Sc16EuBa15O40 (space group Pm) by DFT (r2SCAN) => bulk modulus B_0 108 GPa